Compound & Space group & Method & Average net Bader charge per Cu atom [e] & Average net Bader charge per Ge atom [e] \\
\hline
Cu$_5$Ge & R32 & DFT-r2SCAN & 0.01 & -0.05 \\